Calculated properties

Calculations on tetragonal AsCu₃S₄ (space group I4̄2m, #121) (at p = 3 GPa) with r²SCAN yield a median energy of the optical transitions of 2.107 eV.
With HSE03, we obtain for orthorhombic CoFeMn₂ (space group Imm2, #44) a density of states within about 0.2 eV of the Fermi level of 0.445 states/eV per atom, a spin polarisation near the Fermi level of -54.27 % and a largest spin moment on one atom of 3.594 μB.
With r²SCAN, we obtain for orthorhombic Co₂IrNb (space group Amm2, #38) a lattice constant a of 4.227 Å, a lattice constant b of 5.345 Å, a lattice constant c of 9.166 Å, a density of 12.93 g/cm³, a mean distance to the nearest neighbour of 2.554 Å and a shortest distance from Co to its first shell of neighbours of 2.522 Å.
With optPBE-vdW, we obtain for orthorhombic CaZn (space group Pnma, #62) an energy of formation of -0.31 eV per atom.
Calculations on Cd3HgZn4Se8 (space group R3m) (at 3 GPa) with Stillinger-Weber (force field) yield a volume of 24.0 Å³ per atom.
With r²SCAN, we obtain for monoclinic O₄PtSn (space group P2/m, #10) a transverse speed of sound in a polycrystal of 3.219 km/s and an elastic Debye temperature of 473.8 K.
With PBEsol+DMFT, we obtain for MnAgCu2 (space group R-3m) (at 15 GPa) a largest lasting moment of a d shell in the paramagnet of 3.523 μB and a largest instantaneous moment of a d shell of 3.652 μB.
Calculations on tetragonal Au₃Ni₅ (space group I4̄m2, #119) with MACE-MPA-0 (machine-learned potential) yield a shear modulus (Hill average) of 54.94 GPa, a Young's modulus (Hill average) of 147.9 GPa, an elastic constant C11 of 197.5 GPa, an elastic constant C12 of 146.9 GPa, an elastic constant C13 of 134.6 GPa and an elastic constant C33 of 214.1 GPa.
Calculations on tetragonal BaLaMn₂S₅ (space group P4/mmm, #123) (at p = 8 GPa) with PBEsol+SOC yield a calculated band gap of 0.00 eV.
Calculations on Co5Ti6 (space group Immm) (on the lattice of Co5Al6) with r²SCAN yield a mean distance to the nearest neighbour of 2.418 Å and a mean distance from the Ti site to its first shell of neighbours of 2.627 Å.
Calculations on orthorhombic IrO₄Ru (space group Cmmm, #65) (+2% uniaxial deformation along [010]) with optB88-vdW yield a volume of 10.9 Å³ per atom.
Calculations on InGaAl4Se6 (space group Cm) (+3.38% shear strain between [010] and [001]) with rev-vdW-DF2 yield a mean electron mass of 0.26 electron masses.
Calculations on tetragonal Fe₂MnTa₃ (space group P4/mmm, #123) with AM05 (remark: doubtful: it includes the strain energy of another functional's geometry) yield an energy of formation of -0.21 eV per atom.
Calculations on tetragonal Ni₃PtTa₈ (space group I4/m, #87) with EAM (force field) yield a shear modulus (Hill average) of 51.83 GPa, a Young's modulus (Hill average) of 141.0 GPa, a highest zone-centre vibration of the computed cell of 285.1 cm⁻¹, an energy relative to the P422 order of 3.552 meV/atom, a Poisson's ratio (Hill average) of 0.360 and a longitudinal speed of sound in a polycrystal of 3.880 km/s.
With PBEsol, we obtain for orthorhombic CaCu₃PdZn₂ (space group Fmm2, #42) (ε_biax = -0.8% in the (001) plane) (remark: doubtful) a density of states within about 0.2 eV of the Fermi level of 0.349 states/eV per atom.
Calculations on monoclinic AgHgLiS₃SnTe (space group Cc, #9) with PET-OMat-S (machine-learned potential) yield a bulk modulus of 30 GPa.